{"compound": "Ga2Co3Ge2 (100) surface", "space_group": "Immm, No. 71", "system": "7.8 Å film", "method": "MACE-MPA-0 (machine-learned potential)", "specific surface energy [J m⁻²]": 1.08}
{"compound": "PtRhLa4Te2", "space_group": "P2/m, No. 10", "system": "neutral Rh_Te center (site 1 of 2), 32-atom cell, from the pure elements", "method": "r2SCAN", "formation energy E_f [eV]": 3.23}
{"compound": "Li2MgSiSe3S", "space_group": "Cm, No. 8", "method": "PET-OMat-S (machine-learned potential)", "average volume per atom [Å³ per atom]": 23.0}
{"compound": "In2Ni6N", "space_group": "Fm-3m, No. 225", "method": "r2SCAN", "unit-cell edge length a [angstrom]": 7.541, "theoretical density [g/cm³]": 9.230, "mean NN distance [angstrom]": 2.068, "mean interatomic distance between indium and its 12 nearest neighbouring atoms [angstrom]": 2.666}
{"compound": "InPd4Ca2Sb3", "space_group": "P-4m2, No. 115", "system": "neutral Sb_Ca center, 30-atom cell", "method": "HSE06", "DOS near EF (about ±0.4 eV) [states/eV per atom]": 0.381}
{"compound": "Rh6WMoTi8", "space_group": "I4/mmm, No. 139", "method": "PET-MAD-S 1.6 (machine-learned potential)", "average volume per atom [Å³ per atom]": 15.1}
{"compound": "Nb4Mo3Ru2", "space_group": "P-3m1", "method": "MS-PBEl", "remark": "doubtful: it includes the strain energy of another functional's geometry", "E_f [eV/atom]": -0.18}
{"compound": "Ba2Se3 (001) surface", "space_group": "P-1, No. 2", "system": "19.5 Å film", "method": "LDA", "E_vac − E_VBM [eV]": 4.32}
{"compound": "Al2NaKSi2", "space_group": "P4mm, No. 99", "system": "neutral Va_Al center, 48-atom cell, from the pure elements", "method": "r2SCAN+D4", "formation energy E_f [eV]": 1.94}
{"compound": "A15 Nb3Ge", "space_group": "Pm-3n, No. 223", "system": "Na_Nb center, 1 in 24", "method": "SevenNet-0 (machine-learned potential)", "substitution energy [eV]": 2.12}
{"compound": "2H-Ag (10-11) surface", "system": "8.8 Å film", "method": "BLYP", "E_vac − EF [eV]": 3.99, "experiment": "Ag (Fm-3m): work function = 4.7 eV (clean surface)"}
{"compound": "InGa3Al2P6", "space_group": "Pmm2", "method": "r2SCAN", "unit-cell edge length a [angstrom]": 3.905, "lattice constant b [angstrom]": 3.910, "lattice parameter c [angstrom]": 16.64}